Simulation summary

Compound	Space group	Case	Functional	Remark	Result
uncovered (111) face of iridium	-	band of the wag of SiH2 bonded to three Ir (mixed with the in-plane vibration of H bonded to three Ir; one mode per cell) at the reacting site before the step SiH3* → SiH2* + H* (earlier: SiH4 dissociates at its bond to H), 1.0 nm² per periodic cell	r²SCAN+rVV10	such values missed their lab check in r2SCAN+rVV10; one H had left the Si atom beforehand, which the equation doesn't show	band position (harmonic approximation) 674 cm⁻¹; harmonic wavenumber ν̃ of the deuterated analogue (D instead of H) 484 cm⁻¹
monoclinic ZrO2	P21/c	Ca on Zr's site next to Ta on Zr's site, charge -2, spin 1/2, about C1 symmetry, nucleus: Zr with 7 O at 2.06 to 2.27 Å, 3.43 Å from the atom with the most spin	r²SCAN on HSE06 geometries	hardly checked against measurements for such a metal; the isotropic part lacks core polarization; in a test radical the isotropic part was over 25% off the all-electron value	anisotropic component (A∥ − A_iso)/2 of the ⁹¹Zr hyperfine tensor 0.48 MHz
non-crystalline Ga-Zn oxide of metal composition Ga:Zn = 1:2	-	Zn atom (bonded to 4 O; 3.02 Å from the defect) at interstitial H (charge +1; as a hydroxyl; nearest metals Ga at 2.4 Å, Zn at 2.4 Å, Zn at 2.5 Å, Zn at 2.9 Å and Zn at 3.0 Å)	LAK on r²SCAN geometries	such values missed their lab check; a learned potential made the glass; includes a lasting rearrangement of the glass	⁶⁷Zn quadrupolar coupling constant C_Q 30.2 MHz
3-atom Sb cluster on TiN(111) terminated by a complete F layer at the positions of the next N layer	-	lowest-energy 2D structure, lying flat	r²SCAN+rVV10	an idealized termination	smallest Sb-Sb separation within the cluster 2.70 angstrom; shortest interatomic distance to F in the surface 3.42 angstrom; total Bader charge of the cluster 0.09 e; net Hirshfeld spin moment of the cluster 0.9 μB; cluster–support adhesion energy, E_adh (gas-phase cluster fixed in the adsorbed geometry as reference, positive for binding) 0.43 eV
fluorinated wurtzite ZnO(0001) (5.6 bridging F nm⁻²)	-	etch step *ZnF + HF(g) → *ZnF-F + H (on 1 O), where F is shared with Zn and Zn (HF splitting its H-F bond), site Zn initially bonded to O (1.93 Å), O (1.93 Å), O (1.94 Å) and F (2.07 Å), 1.08 nm² cell	transition-state theory on HSE06-D3(BJ)//r²SCAN+rVV10	not checked against measurements; a barrierless path may exist; the polar slab has an unscreened field	log10 of the reaction rate per free site in s⁻¹ from the gas phase at 1 Torr and 250 °C -0.7; log10 of the reaction rate per free site in s⁻¹ from the gas phase at 1 Torr and 600 °C 0.7; decadic logarithm of the barrier-crossing rate constant in s⁻¹ from the adsorbed state at 25 °C -8.9; decadic logarithm of the barrier-crossing rate constant in s⁻¹ from the adsorbed state at 250 °C 0.6; decadic logarithm of the barrier-crossing rate constant in s⁻¹ from the adsorbed state at 600 °C 5.6
reaction Pt(CH3)3(Cp)* → Pt(CH3)3* + (Cp)* on Si-terminated PtSi(011) (axes b < a < c) precovered with 2.5 H per nm²	-	slab cell with a surface area of 1.58 nm²	RPBE//rev-vdW-DF2	the path may rise further; any barrier to entering the layer is left out; only an estimate, as no saddle converged	ETS relative to the gas-phase reactant 0.59 eV
ZnMgO2	Pmc21, #26	yttrium at the magnesium position, chemically ordered alloy	r²SCAN with HSE06 band edges + a hydrogenic model with r²SCAN's band mass	the host's gap may be too narrow; this method missed its lab check	E(0/1+) - E_VBM 3.78 eV; E_CBM - E(0/1+) 0.08 eV
bilayer of GaSe-type Ga2SSe (S-Ga-Ga-Se from the bottom) on ZrS2 in AbC CbbC stacking	-	stacking written from the bottom layer up, anion sites capitalized, lattice mismatch fully accommodated by strain	r²SCAN+rVV10	not checked against measurements	energy relative to AbC AccA stacking 70.27 meV per unit cell; van der Waals gap (distance between facing atomic planes) 3.680 angstrom; electrostatic potential offset between vacuum plateaus (top minus bottom) 349.9 mV
surface reaction SiH4_ads → SiH3_ads + H_ads on Mo(110) with 6.2 × 10¹⁴ cm⁻² of preadsorbed I	-	slab cell with a surface area of 1.12 nm²	RPBE//rev-vdW-DF2	the saddle is mainly another motion than the bond's breaking; the clean surface's value is doubtful; it binds differently on the clean surface	transition-state energy relative to that on the clean surface, both referenced to the gas phase 2.59 eV
perovskite SrZrO3/BaZrO3 (111) superlattice	-	alternating layers 2 and 2 cation planes thick, mechanically free	HSE06 on r²SCAN+rVV10 geometries	not checked against measurements	energy with respect to 0.5 SrZrO3 + 0.5 BaZrO3 in their perovskite phases 54.5 meV per formula unit
Pd_W substitutional defect in amorphous Ta40W35Si25	-	avg. over sites	r²SCAN	not checked against measurements; a learned potential made the glass; only 1 site gave a value; sites were chosen for an easy hop of the host's atom	attractive interaction energy with a neighbouring W vacancy (negative if repulsive) 0.27 eV; vacancy-mediated migration barrier into an adjacent W vacancy 2.21 eV; Ea(vacancy hop) − Ea(W self-hop), from barrier difference minus vacancy binding -0.83 eV
clean (111) facet of bixbyite-structured In2O3	-	surface In atom (bonded to 5 O, and to F of the adsorbate; 0.9 Å below the adsorbate-free surface's top heavy atom) beside reacted WF6 (split into F5W (on In and O) and F (on In)), adsorbed at a surface density of 0.56 × 10¹⁴ per cm²	r²SCAN ΔSCF on r²SCAN+rVV10 geometries	its lab check passed, but had no case like this; other products may be lower	In 3d5/2 CLS relative to the substrate component -0.10 eV; initial-state part of BE(In 3d5/2) − BE(substrate In 3d5/2) -0.32 eV; In 3d5/2 core-level shift from the substrate line (final-state part only) 0.22 eV